Calculated properties

Q: What does DFT (PBEsol) give for an Os adatom on Rh(100) (remark: the same calculation in r2SCAN+rVV10 missed its lab check on metal adatoms)?
A: The adsorption energy relative to the free atom (negative = bound) is -7.299 eV.

Q: What does DFT (PBEsol) give for the band of the scissor of NH2 bonded to Si (one mode per cell) at the reacting site before the step N-HfCl3* + N2H4 → N-HfCl2(NHNH2)* + HCl (earlier: HfCl4 binds at N-H and loses Cl as HCl) on β-Si3N4(0001) surface terminated with 6.0 NH2 and 6.0 NH per nm² (1.5 nm² surface cell) (remark: such values missed their lab check in r2SCAN+rVV10)?
A: The harm. freq. is 1474 cm^-1.

Task: estimate the DLPNO-CCSD(T)/CBS//B3LYP-D4 plus ωB97M-V/SMD solvation result for Ge–O scission in Ge(OH)3-OH(aq) by F⁻(aq) (plus 3 explicit H2O, etchant conc. 1 M, proceeding associatively) (remark: this method missed its lab check).
Answer: free energy ΔG of the reaction intermediate referenced to infinitely separated reactants (adduct, 25 °C) 21.5 kJ mol⁻¹, Gibbs energy change from the separated reactants to transition state 2 (Ge–O bond scission accompanied by 2 hydrogen transfers) at 25 °C 77.6 kJ mol⁻¹ and Gibbs free energy change from the separated reactants to the product complex at 25 °C 43.6 kJ mol⁻¹

Task: estimate the HSE06 hybrid DFT result for the (Mg(C) + H(i)) complex in diamond (carbon) (charge +1, spin 1, about C3v symmetry, nucleus: C with 1 H at 1.01 Å and 3 C at 1.51 Å, 2.94 Å from the atom with the most spin).
Answer: ¹³C hyperfine tensor eigenvalue with the smallest absolute value -8.01 MHz, A(¹³C) principal value (second largest in magnitude) -8.01 MHz, largest-magnitude principal component of the carbon-13 HFC tensor -9.39 MHz and core spin-polarisation contribution to the ¹³C Fermi contact term 0.36 MHz

Q: What does r2SCAN+rVV10 give for an N atom (in H3N2; bonded to 2 H and N, and to W of the surface) of the adsorbed product of the step N2H4 → NHNH2* + H* (N2H4 dissociates at a bond to H) on W(110), with half a layer of O in threefold hollows (2×1) (coverage 0.88 per nm²) (remark: the product may have lower forms)?
A: The d_N-H is 1.02 Å, the r(N-N) is 1.44 Å, the N–W(surf) bond length is 2.28 Å and the height relative to the topmost heavy atom of the surface before adsorption is 0.9 Å.

Q: What does HSE06 hybrid DFT give for C on N's site with added H near the interface of Al2O3 on GaN(0001) (Al2O3/GaN interface 1, gallium-polar (0001) orientation of the GaN, 1.5 Å into the GaN) (remark: one site in one model; its depth differs with its charge)?
A: The net spin polarization N↑ − N↓ in charge state 0 is 0.00 μB.

Task: estimate the collision theory for hard spheres 5 Å across result for the gas-phase ligand exchange Nb(N(CH3)2)5 + AlH(CH3)2 → NbH(N(CH3)2)4 + Al(N(CH3)2)(CH3)2 (remark: not checked against measurements; no saddle was found, and the real rate may be far lower).
Answer: decadic logarithm of an upper limit on the reaction rate constant in cm³ per molecule per second at 100 °C in the high-pressure limit -9.5, decadic logarithm of an upper limit on the reaction rate constant in cm³ per molecule per second at 200 °C in the high-pressure limit -9.4, decadic logarithm of an upper limit on the reaction rate constant in cm³ per molecule per second at 300 °C in the high-pressure limit -9.4 and decadic logarithm of an upper limit on the reaction rate constant in cm³ per molecule per second at 400 °C in the high-pressure limit -9.4

Task: estimate the r2SCAN meta-GGA result for the (V(O) + H(i)) complex in rutile germania (charge +1, atom: O with 3 Ge at 1.79 to 1.88 Å, 3.9 Å from the defect) (remark: the H fills the vacancy).
Answer: QTAIM atomic charge of O in the ground state -1.31 e and change in O Bader charge relative to the perfect crystal -0.02 e

Task: estimate the harmonic transition-state theory on RPBE//rev-vdW-DF2 result for the reaction Co(CO)3(NO)* → Co(CO)2(NO)* + CO* on Si-terminated CoSi2(111) precovered with 5.4 CH3 per nm² (supercell area of 1.12 nm²) (remark: the surface itself rearranges; may be too fast, as any rise to the separated fragments isn't counted; the reactant is unbound in this method, so this means little).
Answer: 200 °C forward rate constant, log10(k/s⁻¹) 2.9, 300 °C forward rate constant, log10(k/s⁻¹) 4.5 and 400 °C forward rate constant, log10(k/s⁻¹) 5.6

Task: estimate the r2SCAN meta-GGA result for an interstitial C atom close to the interface between SiO2 and Si(001) (model no. 2) (1.3 Å into the Si from interface 1, bonded to 3 Si at charge +1, bonded to 3 Si at charge -2, Fermi level at the VBM of Si, against graphite) (remark: one site in one model; its rebonding leaves an atom further out short of a bond; not checked against measurements).
Answer: defect formation energy E_f for q = -2 4.29 eV

Q: What does r2SCAN meta-GGA give for an O atom (bonded to 2 In and 1 Zn at 1.95 to 2.13 Å) in In-Zn-O in the amorphous phase (In:Zn at. ratio 1:3) (quenched structure 6, no defects) (remark: such values missed their lab check; a learned potential made the glass)?
A: The NQCC C_Q for ¹⁷O is 3.91 MHz and the EFG tensor asymmetry is 0.82.

Task: estimate the r2SCAN on HSE06 geometries result for Ca on Ga's site next to interstitial Ga in β-Ga2O3 (C2/m) (charge +1, spin 1/2, on the Ga site with 6 O at a mean 2.00 Å, about C1 symmetry, nucleus: O with 4 Ga at 1.89 to 2.11 Å, 1.89 Å from the atom with the most spin) (remark: this charge is never the stable one; in a test radical the isotropic part was over 25% off the all-electron value).
Answer: ¹⁷O isotropic hyperfine coupling constant -75.3 MHz and anisotropic ¹⁷O hyperfine coupling constant b (A∥ = a + 2b) -9.74 MHz

Task: estimate the r2SCAN+rVV10 result for cadmium-doped wurtzite ZnS (33.3% of cation sites) (cell and ions relaxed to zero stress, one Zn32Cd16S48 SQS cell, single ferroelectric domain) (remark: not checked against measurements).
Answer: piezoelectric charge coefficient (d33) 4.5 pm/V, piezoelectric charge coefficient (d31) -2.6 pm/V, piezoelectric charge coefficient (d15) -7.6 pm/V and substrate-clamped piezoelectric response d33,f along c 2.58 pm/V

Q: What does PBEsol on HSE06 geometries give for F on N's site next to Mn on Ga's site in wurtzite GaN (P63mc) (charge +2, spin 2, about Cs symmetry, nucleus: Ga with 4 N at 1.93 to 1.98 Å, 3.13 Å from the atom with the most spin, mean of 2 alike) (remark: the isotropic part lacks core polarization)?
A: The Fermi contact term for ⁶⁹Ga is 10.3 MHz and the dipolar hyperfine coupling T(⁶⁹Ga) (A∥ = A_iso + 2T) is 0.72 MHz.

Q: What does RPBE give for diffusion of the pair of substitutional S and a vacancy on Rh sites along the Σ3 (111)[1-10] symmetric tilt grain boundary in CsCl-type RhAl (remark: not checked against measurements)?
A: The energy of the defect at the boundary minus that of the same defect in bulk RhAl is -1.47 eV.

Task: estimate the DD-PBE0 on HSE06 geometries result for O on N's site next to Sc on Al's site in wurtzite AlN (P63mc) (charge 0, spin 1/2, about C1 symmetry, nucleus: Al with 4 N at 1.87 to 1.91 Å, 3.0 Å from the atom with the most spin).
Answer: ²⁷Al quadrupolar coupling constant -2.36 MHz and spin density integrated over the atom's Voronoi cell 0.063 electrons

Q: What does LDA on r2SCAN+rVV10 geometries give for a free-standing (101) slab of monoclinic (P21/c) ZrO2 with 8 cation layers (H2O adsorbed on both faces, 2 per 42 Å² on each) (remark: not checked against measurements; sensitive to the arrangement of H)?
A: The abs. face-to-face vacuum-level offset is 0.00 eV.

Q: What does HSE06 on r2SCAN geometries give for an O atom (bonded to 1 In, 1 Ga and 2 Zn; to 1 In, 1 Ga and 1 Zn without the defect; 3.24 Å from the defect) at an O vacancy with one H 2.1 Å away (charge -1; as H on metal; the missing O was bonded to 1 Ga and 2 Zn; the metals nearest to the vacant site are Zn at 1.4 Å, Ga at 1.6 Å, Zn at 2.8 Å, Zn at 3.4 Å and Zn at 3.6 Å) in amorphous InGaZnO4 (remark: such values missed their lab check; a learned potential made the glass; metals trap two of the electrons, and in HSE06 such forms are almost never as stable as charge +1)?
A: The NQCC C_Q for ¹⁷O is -2.68 MHz.

Task: estimate the r2SCAN meta-GGA result for an O vacancy occupied by a single H atom in amorphous In-Al-Zn-O (In:Al:Zn = 3:1:2) (defect charge +1, H bridging two In at 1.80 and 2.18 Å, H to nearest O 2.59 Å) (remark: a learned potential made the glass; this method's wavenumbers just missed their lab check).
Answer: frequency of the highest harmonic H mode 1502 cm^-1 and Bader charge on H -0.42 e

Q: What does r2SCAN molecular dynamics give for the recoil ejection of SiCl from the surface of Si0.5Ge0.5(100) (2×1), H-capped on every dimer atom, with 6.5 nm⁻² of the H exchanged for Cl (7.543 eV of recoil energy imparted along the outward normal to the entire SiCl moiety, attached via 3 Si–Ge bonds with its Si lying 2.03 Å beneath the topmost atom, 1.22 nm² simulation cell, 0 K, single run)?
A: The local moment μ(SiCl) (within atomic spheres, t = 12.48 fs) is 0.00 μB, the local moment μ(SiCl) (within atomic spheres, t = 24.47 fs) is 0.00 μB, the local moment μ(SiCl) (within atomic spheres, t = 38.27 fs) is 0.21 μB, the local moment μ(SiCl) (within atomic spheres, t = 59.07 fs) is 0.11 μB, the local moment μ(SiCl) (within atomic spheres, t = 79.01 fs) is 0.08 μB and the local moment μ(SiCl) (within atomic spheres, t = 101.24 fs) is 0.13 μB.

Task: estimate the B3LYP-D4/C-PCM with no outer waters result for aqueous [Ru(C2H8N2)2(OH)(H2O)]²⁺ (octahedral, doublet, ligand bound by 4 amine N; ligand, in any protonation state: ethylenediamine).
Answer: O–H distance for the bond involving the most positive hydrogen atom 0.971 Å, vibrational zero-point energy 717.2 kJ mol⁻¹ and Ru coordination number 6

Task: estimate the r2SCAN meta-GGA result for an ordered alloy with La on 1 of 16 Cu sites in Cu (copper) (Fm-3m, #225) (neutral Im-3m Cu15La cell).
Answer: average lattice constant a (per host unit cell) 3.724 Å

Q: What does LAK on r2SCAN geometries give for a Ga atom (bonded to 5 O; 3.21 Å from the defect) at interstitial H (charge -1; as H on metal; nearest metals In at 1.9 Å, In at 2.0 Å, Ga at 3.2 Å, Ga at 3.2 Å and In at 3.5 Å) in In-Ga-O in the amorphous phase (In:Ga at. ratio 1:2) (remark: such values missed their lab check; a learned potential made the glass; usually not the lowest form at this charge; includes a lasting rearrangement of the glass)?
A: The NQCC C_Q for Ga-71 is 9.3 MHz.

Task: estimate the r2SCAN meta-GGA result for the 12 non-hydroxyl O atoms (those within 4 Å of the defect) at interstitial H (charge -1; as a hydroxyl; nearest metals Zn at 2.5 Å, Ga at 2.5 Å, Zn at 2.6 Å, Ga at 2.8 Å and Ga at 3.0 Å) in amorphous Ga-Zn oxide (Ga:Zn = 5:1) (remark: not checked against measurements; a learned potential made the glass; metals trap two of the electrons; without the cell's charged background, about 0.2 eV higher per unit of positive charge).
Answer: mean initial-state ΔEB(O 1s) relative to the same atoms with no defect -0.01 eV

Q: What does DFT (PBEsol) give for the band of the O-H stretch of hydrogen-bonded OH bonded to three Al (the lower in wavenumber of 2 such; one mode per cell) at the reacting site after the step O-H* + HfCl4 → O-HfCl3* + HCl on hydroxylated α-Al2O3(1-102), with 4.1 terminal OH and 4.1 bridging OH per nm² (1.2 nm² cell) (remark: not checked against measurements; the product may have lower forms)?
A: The IR intensity per cell with the field normal to the surface is 150 km/mol.

Task: estimate the r2SCAN-D4//ωB97X-D3(BJ) result for the gas-phase abstraction MoCp2Cl2 + SiCl3 → MoCp2Cl + SiCl4 (remark: the same calculation in ωB97M-V missed its lab check on transition metals' reaction enthalpies).
Answer: ΔHr(T = 298 K) -152.7 kJ mol⁻¹

Task: estimate the LDA on r2SCAN+rVV10 geometries result for a Pca2_1 Hf0.5Zr0.5O2 (011) slab in vacuum (12 cation layers) (polarized along c, alternating planes of hafnium and zirconium, F⁻ attached to the positive face and fluorine substituted for oxygen on the negative face, 1 of each per 37 Å²) (remark: not checked against measurements; the bare film is only metastable).
Answer: reaction energy ΔEr of the bare film with HF, releasing H2O, per pair of charges placed on the faces (negative if exothermic) -4.971 eV

Q: What does LAK with a full core hole on r2SCAN geometries give for the O atom (of those within 4 Å) whose 1s level changes most at an O vacancy (charge 0) in amorphous In-Zn oxide (In:Zn = 1:1) (remark: such values missed their lab check; a learned potential made the glass; some sites may ionize in a larger cell; some sites aren't minima in HSE06; some sites include a lasting rearrangement of the glass)?
A: The mean change in the oxygen K-edge X-ray absorption onset energy of the same atom on introducing the defect (10 sites coordinated to 2 In and 2 Zn) is -0.23 eV, the mean change in the oxygen K-edge X-ray absorption onset energy of the same atom on introducing the defect (3 sites coordinated to 3 In and 1 Zn) is -0.25 eV, the mean change in the oxygen K-edge X-ray absorption onset energy of the same atom on introducing the defect (7 sites coordinated to 1 In and 3 Zn) is -0.03 eV, the ⟨ΔE_centroid⟩ (O K-edge XAS, same atom with defect minus without, mean over 25 sites) is -0.04 eV, the O K-edge XANES centroid shift vs. the same atom without the defect (min of 25 sites) is -0.25 eV and the first-moment (centroid) shift ΔE of the O K-edge absorption versus the same atom in the defect-free host, highest of 25 sites is 0.35 eV.

Task: estimate the r2SCAN + T-matrix and Boltzmann transport result for a Te(Ge) center in germanium-I (charge state +1, 1 unpaired electron, free-carrier scattering neglected) (remark: this method missed its lab check on dopants that give free carriers; leaves out scattering by the defect's spin or reorientation; sensitive to a small gap between the defect's levels).
Answer: critical defect concentration for a 10% drop in κL at room temperature 1.2e+19 cm^-3 and critical defect concentration for a 50% drop in κL at room temperature 2.1e+20 cm^-3

Task: estimate the PBE0-D3(BJ)/SMD//B3LYP-D4 result for silicon–hydrogen bond cleavage by the OH⁻ ion in water for silicon modeled as a SiH(SiH3)(OH)-H cluster (plus 3 explicit H2O, etchant conc. 1 M, proceeding associatively) (remark: this method missed its lab check).
Answer: ΔGRC relative to isolated reactants (T = 25 °C) -13.5 kJ mol⁻¹, first transition-state free energy referenced to the reactants at infinite separation (silicon–oxygen bond formation, 25 °C) 40.1 kJ mol⁻¹, free energy of intermediate 1 (adduct) at 25 °C with respect to the separated reactants 18.1 kJ mol⁻¹, ΔG_TS2 relative to the free reactants (Si-H breaking, T = 25 °C) 35.3 kJ mol⁻¹, G(INT2) − G(separated reactants) at 25 °C (bond broken, new group on the center) 8.5 kJ mol⁻¹ and Gibbs free energy change from the separated reactants to the product complex at 25 °C -78.0 kJ mol⁻¹

Q: What does r2SCAN meta-GGA give for a Zn atom (with a share of the trapped electrons; neighbours O at 1.98 and 2.07 Å; nearest metal Ga at 2.47 Å; 1.25 Å from the defect) at an O vacancy (charge 0; the missing O was bonded to 2 Ga and 1 Zn; nearest metals Zn at 1.3 Å, Ga at 1.5 Å, Ga at 2.9 Å, Ga at 3.2 Å and Ga at 3.3 Å) in amorphous InGaZnO_x (In/Ga/Zn molar ratio 1/4/1) (remark: not checked against measurements; a learned potential made the glass; with the core hole its sign may differ)?
A: The initial-state Zn 1s binding energy relative to the average for zinc in the defect-free film is 0.96 eV and the defect-induced initial-state shift in the Zn 1s binding energy of the same atom is 0.72 eV.

Task: estimate the r2SCAN ΔSCF result for an In atom (neighbours O at 2.07, 2.07, 2.08, 2.09 and 2.18 Å; nearest metal Zn at 3.22 Å; 2.63 Å from the defect) at interstitial H (charge +1; as a hydroxyl; nearest metals Zn at 2.4 Å, In at 2.6 Å, In at 2.7 Å, In at 2.7 Å and Zn at 3.0 Å) in amorphous In-Zn oxide (In:Zn = 2:1) (remark: not checked against measurements; a learned potential made the glass; includes a lasting rearrangement of the glass; without the cell's charged background, about 0.2 eV higher per unit of positive charge).
Answer: In 3d binding energy relative to the average for indium in the defect-free film -0.12 eV